Within LAK, the (101̄0) K1 Rh1 Se2 surface (space group P3̄m1) (9.9 Å film) is found to have a theoretical direct band gap of 0.655 eV.
The (010) surface of SnSi6C (space group Cm) (7.3 Å film) was studied in HSEsol, where its theoretical direct band gap equals 0.567 eV.